Calculated properties

compound	space group	system	functional	remark	result
elemental bismuth-I	-	(11-20) surface, 13.7 Å thick film	PBE	-	electronic density of states near the Fermi level (within about 0.2 eV) 0.308 states/eV per atom
CoAg	P4/nmm	(110) surface, 5.8 Å thick film	PBEsol	-	electronic density of states near the Fermi level (within about 0.2 eV) 0.679 states/eV per atom; spin polarization around the Fermi energy -51.55 %; max. atomic spin moment m<sub>s</sub> 1.845 μB
CaGeSi	R3m	-	PBE	-	electronic density of states near the Fermi level (within about 0.2 eV) 0.193 states/eV per atom; average Fermi velocity 4.263 10⁵ m/s
ZrTiSe4	P2/m	sheet, 2 layers	revPBE	doubtful	electronic density of states near the Fermi level (within about 0.2 eV) 0.167 states/eV per atom
2H-NbS2	P63/mmc	sheet, 4 layers	rev-vdW-DF2	-	electronic density of states near the Fermi level (within about 0.2 eV) 0.864 states/eV per atom
CuZnSe<sub>2</sub>	R3m	(11-20) surface, 7.8 Å thick film	PBE	-	electronic density of states near the Fermi level (within about 0.2 eV) 0.554 states/eV per atom
ordered W<sub>0.5</sub>Mo<sub>0.5</sub>Si<sub>2</sub>	Cmmm	(010) surface, 11.7 Å thick film	PBEsol	-	electronic density of states near the Fermi level (within about 0.2 eV) 0.445 states/eV per atom
MoReS<sub>4</sub>	Pmma	free-standing 2D crystal, 2 layers thick	LDA	-	electronic density of states near the Fermi level (within about 0.2 eV) 0.463 states/eV per atom